Computed values

Q: What does r2SCAN on r2SCAN+rVV10 geometries give for an O atom (in C4H12NO3Si; bonded to 2 O) of the adsorbed product of the step O-SiMe2(NMe2)* + O3 → O-SiMe(NMe2)(CH2-OOOH)* (earlier: SiMe2(NMe2)2 binds at O-H and loses NMe2 as HNMe2) on α-cristobalite SiO2(101) slab with single (Q3) silanols at a coverage of 4.9 nm⁻² (θ = 0.61 nm⁻²) (remark: the product may have lower forms)?
A: The Bader charge of O (ground state) is -0.06 e.

Q: What does ωB97M-V//ωB97X-D3(BJ) give for the gas-phase dissociation Si(CF3)4⁺ → Si(CF3)3⁺ (rearranged) + CF3 (remark: not checked against measurements; the ion is at best metastable)?
A: The dissociation energy at 0 K is -1.77 eV.

Q: What does BEEF-vdW on rescaled rev-vdW-DF2 geometries give for Mg substituting for one Sc atom at a depth of 2.6 Å in Al/Sc-terminated Al3Sc(111) (remark: the same calculation in rev-vdW-DF2 missed its lab check on pure metals)?
A: The substitution energy (Mg taken from solid Mg, Sc returned to solid Sc) is 1.77 eV and the segregation energy (from the like site 4.9 Å deep, negative if this site is favored) is -0.38 eV.

Q: What does DD-r2SCAN + one-dimensional multiphonon theory with HSE06 coupling give for Hf-site Sr in baddeleyite-type HfO2 (spin state with total moment 0 μB for defect charge 0 and 1 μB for defect charge -1, metastable form of the defect at charge -1) (remark: one charge is never the lowest (negative U); the carrier changes its orbital on the way; one vibration describes it poorly; the host also self-traps holes; from an extrapolated curve; other routes probably dominate; such values missed their lab check badly, and real capture can be far faster)?
A: The direct multiphonon capture cross-section at 300 K (hole capture at charge -1) is 2.1e-24 cm².